Computed values

r2SCAN + spin-orbit coupling run on Ba3Ga2O6 (space group I4/mmm), conduction electrons finished: thermoelectric power at 300 K and a carrier density of 1e+18 cm⁻³ = -395 μV K⁻¹, thermoelectric power at 300 K and a carrier density of 1e+19 cm⁻³ = -207 μV K⁻¹, thermoelectric power at 300 K and a carrier density of 1e+20 cm⁻³ = -73 μV K⁻¹
r²SCAN run on rock-salt magnesium selenide (space group Fm-3m) finished: average linear coefficient of thermal expansion (CTE) at 100 K = 11.2 ppm/°C, average linear coefficient of thermal expansion (CTE) at 200 K = 16.1 ppm/°C, average linear coefficient of thermal expansion (CTE) at 300 K = 17.4 ppm/°C, average linear coefficient of thermal expansion (CTE) at 400 K = 17.8 ppm/°C, average linear coefficient of thermal expansion (CTE) at 500 K = 18.0 ppm/°C, average linear coefficient of thermal expansion (CTE) at 700 K = 18.2 ppm/°C
r2SCAN + spin-orbit coupling run on As2SO6 (space group P21212), holes finished: thermoelectric power at 600 K and a carrier density of 1e+18 cm⁻³ = 669 μV K⁻¹, thermoelectric power at 600 K and a carrier density of 1e+19 cm⁻³ = 471 μV K⁻¹, thermoelectric power at 600 K and a carrier density of 1e+20 cm⁻³ = 277 μV K⁻¹, thermoelectric power at 600 K and a carrier density of 1e+21 cm⁻³ = 115 μV K⁻¹
r2SCAN+U run on Ca5VO6 (space group C2/m), at 300 K finished: phonon frequency below which 50% of the heat is carried for a grain size of 100 nm = 143 cm⁻¹, phonon frequency below which 90% of the heat is carried for a grain size of 100 nm = 266 cm⁻¹